Calculated properties

Within rev-vdW-DF2, ThSbTe (space group Immm) is found to have a net spin moment of 0.0 Bohr magnetons per atom.

Be<sub>2</sub>AlAsSe<sub>2</sub> (space group Pmn2<sub>1</sub>) was studied in r2SCAN+rVV10, where its net spin moment equals 0.0 Bohr magnetons per atom.

Within HSE, NaMgNbO<sub>4</sub> (sodium magnesium niobium oxide) (space group P3) is found to have a calculated direct band gap of 5.05 eV.

BaSrCu<sub>4</sub>O<sub>4</sub> (barium strontium copper oxide) (space group I-4m2) was studied in r2SCAN with independent particles and HSE06's gap, where absorption reaches 1 per μm (remark: by direct transitions alone, 0.19 eV above the indirect gap), where its photon energy at α = 1 × 10⁴ cm⁻¹ equals 3.03 eV.